Calculated properties

Task: estimate the HSE06 ΔSCF on r²SCAN geometries result for the H_i–Ta_Zr pair in monoclinic ZrO2 (charge 0, atom: O with 1 Ta at 1.96 Å and 2 Zr at 2.11 to 2.22 Å, 2.0 Å from the defect) (remark: such values missed their lab check).
Answer: O 1s core-level shift relative to the same site in the perfect crystal 0.34 eV and O 1s binding energy minus its site-averaged value in the defect-free lattice 0.09 eV

Q: What does LC-ωPBE-D3(BJ)/SMD//B3LYP-D4 give for the cleavage of the Si–O bond in Si(OH)3-OH by aqueous H3PO4 (plus 4 explicit H2O, etchant conc. 1 M, proceeding associatively on a path other than the lowest found) (remark: this method missed its lab check)?
A: The Gibbs energy of activation at 25 °C taken as the largest increase from the reactants or any preceding minimum is 70.2 kJ/mol.

Task: estimate the transition-state theory on HSE06-D3(BJ)//r²SCAN+rVV10 result for the reaction O-AlMeCl* + H2O2 → O-AlCl(OOH)* + CH4 (co-reactant's ligand exchange; following O-H* + AlMe2Cl → O-AlMeCl* + CH4; the grafted Al is bonded to one O and one OH of the surface) on α-cristobalite SiO2(101) with a single-silanol density of 4.9 nm⁻² (1.63 nm² surface cell) (remark: r2SCAN+rVV10 missed its lab check on barriers).
Answer: log_10 k(300 °C) for barrier crossing by the adsorbed reactant (k in s⁻¹) 3.4 and log_10 k(400 °C) for barrier crossing by the adsorbed reactant (k in s⁻¹) 4.7

Q: What does r²SCAN on r²SCAN+rVV10 geometries give for a C atom (bonded to O and 2 C, and to O of the surface) of intact adsorbed acetone on clean (-111) face of HfO2 in the monoclinic phase (surface concentration Γ = 0.76 nm⁻²) (remark: a bond of the surface opens)?
A: The Bader atomic charge q(C) in the electronic ground state is 1.06 e, the final-state Bader charge of C, including the core-hole charge is -0.05 e and the number of electrons gained by the adsorbate on core-hole formation from Bader analysis, which overestimates the charge transfer is 0.62.

Q: What does rev-vdW-DF2 give for the reaction Ir(hfac)* + H* → Ir* + Hhfac* on Ir(100) (Hhfac: hexafluoroacetylacetone (enol), hfac: hexafluoroacetylacetonate) (remark: this method missed its lab check; only an estimate, as no saddle converged)?
A: The activation barrier with respect to the separately adsorbed reactants is 1.21 eV.

Q: What does ωB97M-V//ωB97X-D3(BJ) give for the gas-phase silylation Co(EtCp)2 + SiH4 → Co(EtCp)(SiH3) + EtCpH (EtCpH: 1-ethylcyclopentadiene) (remark: not checked against measurements)?
A: The quartet-path enthalpy barrier at 298 K measured from the separated reactants is 172.3 kJ/mol.

Task: estimate the DD-PBE0 on r²SCAN geometries result for an extra Zn atom in amorphous Y2O3 (charge 0, mean over cells' lowest sites) (remark: not checked against measurements; a learned potential made the glass; the glass settled further in some cells).
Answer: solution energy relative to an isolated Zn atom -0.54 eV

Task: estimate the DD-PBE0 result for amorphous gallium zinc oxide (2:1 Ga:Zn) with one O replaced by N (O site, d(O–Ga) = 1.83, 1.84 Å and d(O–Zn) = 2.02 Å in the pristine structure, EF = E_CBM, chemical potentials from ½N2 and ½O2) (remark: a learned potential made the glass; not checked against measurements, and a related check on crystals missed; one site in one model).
Answer: formation energy in charge state +1 7.14 eV and formation energy in charge state -1 3.35 eV

Task: estimate the TASK result for an As dangling bond (backed by two Ga and one Al) with added H near the interface of Al2O3 on As-terminated GaAs(001) (1.0 Å into the GaAs from interface 2, the lower As-terminated (001) face of GaAs against Al2O3) (remark: one site in one model; one charge is only metastable; a lower structure may be missing; the same calculation in HSE06 missed its lab check).
Answer: thermodynamic charge-state transition energy (+2/0) from the valence band top of GaAs -0.10 eV

Task: estimate the r²SCAN+rVV10 result for the reaction GeCl3* → GeCl2* + Cl* (decomposition of an adsorbed fragment; the group's Cl moves to a surface Ge atom that is two bonds from its site, and its Ge atom bonds to a surface Ge atom that is two bonds from its site) at the two atoms of one dimer (Ge-GeCl3 and Ge-Cl) on otherwise bare Ge(001)-(2×1) (surface cell area 2.56 nm²) (remark: other bonds change too).
Answer: ZPE correction to the barrier -0.02 eV

Task: estimate the HSE06 on r²SCAN geometries result for a Zn atom (bonded to 4 O; 2.37 Å from the defect) at an O vacancy (charge +2; the missing O was bonded to 2 In and 2 Zn; nearest metals In at 2.1 Å, Zn at 2.4 Å, In at 2.5 Å, Zn at 2.7 Å and Zn at 2.9 Å) in amorphous In-Ga-Zn oxide (In:Ga:Zn = 5:1:3) (remark: such values missed their lab check; a learned potential made the glass; includes a lasting rearrangement of the glass).
Answer: ⁶⁷Zn quadrupole coupling C_Q (eQV_zz/h) 29.3 MHz

Task: estimate the HSE06-D3(BJ) result for the band of the antisymmetric deformation of CH3 bonded to N (mixed with the umbrella of CH3 bonded to N; 17 modes per cell) at the reacting site after the step Hf(NMe2)4 → Hf(NMe2)3* + NMe2* on bare AlN(10-10) (0.9 nm² cell) (remark: the product may have lower forms).
Answer: intensity-weighted band center in the harmonic approximation 1487 cm⁻¹

Task: estimate the r²SCAN+rVV10 result for the band of the bend of OH bonded to Si (mixed with the Si-O stretch of OH bonded to Si; the lower in wavenumber of 2 such; one mode per cell) at the reacting site after the step O-H* + HfCl4 → O-HfCl3* + HCl on β-Si3N4(0001) functionalized with OH at 6.0/nm² and NH at 6.0/nm² (1.5 nm² supercell) (remark: such values missed their lab check in r2SCAN+rVV10; the product may have lower forms).
Answer: harmonic frequency 843 cm⁻¹

Q: What does HSE06 on r²SCAN+rVV10 geometries give for polar orthorhombic (Pca21) HfO2 with Al on 12.5% of the cation sites and compensating vacancies on 3.12% of the O sites (clamped to the polar phase's (001) plane at -2% biaxial strain, in its own lowest orientation, one quasi-random Hf28Al4O62 cell) (remark: not checked against measurements; a more distorted form of the stress-free polar phase is lower)?
A: The ΔE_HOMO relative to the polar Pca2_1 film, aligned at the anions is -0.05 eV and the conduction band minimum relative to that of the polar Pca21 film (aligned at the anions) is -0.03 eV.

Q: What does DFT (PBEsol) give for carbon-doped t-Hf0.5Zr0.5O2 (P42/nmc), anion-site dopant fraction 1.56%, compensating oxygen-vacancy fraction 1.56% of O sites (cell and ions relaxed to zero stress, single Hf16Zr16CO62 SQS cell) (remark: the same calculation in r2SCAN+rVV10 missed its lab check)?
A: The ΔE relative to the polar Pca2_1 phase is 23.6 meV per formula unit.

Q: What does r²SCAN+rVV10 give for an antiparallel bilayer of CdI2-type ZnBr2 on HfSe2 with AbC AcB stacking (anion positions in capital letters, lowest plane first, strained to remove the lattice mismatch) (remark: not checked against measurements)?
A: The interlayer distance between facing atomic planes is 3.223 Å, the electrostatic potential difference (vacuum above minus vacuum below) is 101.9 mV, the layer-breathing mode (LBM) frequency for rigid layers is 27.5 cm⁻¹ and the net number of electrons transferred per unit area from the lower layer to the upper layer is -2.40 ×10¹² cm⁻².

Q: What does rev-vdW-DF2 give for the NiAl(100) slab with one W atom substituted at the Ni site 1.4 Å below its Al-terminated surface (remark: this method missed its lab check on pure metals)?
A: The segregation energy E_seg with respect to the same type of site at a depth of 4.3 Å (negative if this site is favoured) is -0.78 eV.

Task: estimate the DD-PBE0 result for interstitial O in amorphous InGaZnO4 (at a site where it rests at charge 0 as a peroxide ion, with O bonded to Ga at 1.87 Å, Zn at 2.24 Å, and O bonded to Zn at 2.02 Å, Zn at 2.17 Å, In at 2.31 Å, Fermi level at the conduction band minimum, against ½O2) (remark: a learned potential made the glass; not checked against measurements, and a related check on crystals missed; one site in one model; includes a lasting rearrangement of the glass).
Answer: formation energy in charge state 0 1.05 eV

Q: What does r²SCAN+rVV10 give for initially bare Si0.5Ge0.5(100), with buckled dimers (p(2×2)), after adsorbing 4.9 Cl per nm² (1.23 nm² cell) (remark: from a provisional projection; one random arrangement of the alloy)?
A: The mean ICOHP of the intact back bonds to Ge, Si before the modification (surface Ge bonded to 1 Cl of the added atoms) is -4.74 eV and the mean ICOHP of the intact back bonds to Ge, Si after the modification (surface Ge bonded to 1 Cl of the added atoms) is -5.06 eV.

Q: What does optB88-vdW on rev-vdW-DF2 geometries give for an ordered monolayer of the aminosilane C16H37NSi (O-H* + R-SiMe2(NMe2) → O-SiMe2R* + HNMe2, R = dodecyl) on 4H-SiC(0001), with one OH on each top Si atom (3.05 molecules per nm², 1 per cell) (remark: this kind of calculation missed its lab check; on the hexagonally stacked one of this polytype's two terraces; such changes were mostly too negative; the uncoated slab has two close forms, which differ in work function; the reference surface relaxed to a lower form)?
A: The WF shift vs. uncoated substrate (flat-band vacuum-level step) is -0.41 eV.

Q: What does r²SCAN+rVV10 give for one C atom on free-standing monolayer 1H-MoS2 with one S vacancy in the upper face (where it lands from above)?
A: The ω_max of the guest (harmonic, fixed sheet) is 623 cm⁻¹, the 2nd highest harmonic vibrational frequency of the guest (sheet fixed) is 621 cm⁻¹ and the fixed-sheet ν̃_harm of the 3rd highest guest mode is 560 cm⁻¹.

Q: What does HSE06 on r²SCAN geometries give for GaSb (space group F-43m) doped with Mg to 1.1×10²¹ cm⁻³ (6.25% substitution of Ga) (ordered doping with neutral centers, lattice parameters constrained to undoped r2SCAN+rVV10 values, excluding spin-orbit coupling) (remark: this method missed its lab check)?
A: The absorption-edge blueshift of the pristine host in the rigid-band approximation (RBA) at equivalent hole doping is 0.694 eV, the rigid-band m*_opt of the dopant-free host at matched hole concentration is 0.349 m₀ and the unscreened plasmon energy of the undoped host at matched hole density in the rigid-band approximation (RBA) is 2.08 eV.

Q: What does a mean-field microkinetic model on optB88-vdW//rev-vdW-DF2 (worse than guessing on published processes) give for thermal ALD of MoSi2 on Si-terminated hexagonal MoSi2(10-11) from MoH2Cp2, then SiHCl3, then H2 (doses: 10 Pa for 2 s then 100 Pa for 10 s then 100 Pa for 10 s, with 5 s purges) (remark: this model missed its lab check; growth from the precursor alone may be false; the model has no sink for the precursor's carbon, so any that stays limits growth; some by-products' volatility is assumed; no growth of MoSi2; that may be false, as this functional puts deposition too far uphill)?
A: The net growth per cycle of molybdenum at a deposition temperature of 100 °C is 0.00 atoms/nm² and the net growth per cycle of silicon at a deposition temperature of 100 °C is 0.00 atoms/nm².

Q: What does PBE0-D3(BJ)/SMD//B3LYP-D4 give for H3O⁺-mediated Si–O bond hydrolysis in Si(OH)2F–OSi(OH)3 (SiO2 cluster model) in aqueous solution (plus 2 explicit H2O, etchant conc. 1 M, proceeding associatively on a path other than the lowest found) (remark: this method missed its lab check; probably too high, as the hydronium must stay beside the bond)?
A: The Gibbs energy of activation at 25 °C taken as the largest increase from the reactants or any preceding minimum is 80.0 kJ/mol.